Compound  Space group  Case  Method  Result
PdCuAsO  P4/nmm  (100) surface, 5.8 Å film  MACE-MPA-0 (machine-learned potential)  specific surface energy 0.48 J m-2
CsBi2F7  Cmmm  (100) surface, 14.5 Å film  OFR2  E_vac − E_CBM 2.82 eV